With r²SCAN on HSE06 geometries, we obtain for the point defect Y_i in c-Si (0 charge state, S = 3/2, nearly tetrahedral (Td) symmetry) (remark: the ground state is unsure; probably depends on the cell's size) a sum of Si atomic spin populations of 2.60 electrons and a sum of Y atomic spin populations of 0.40 electrons.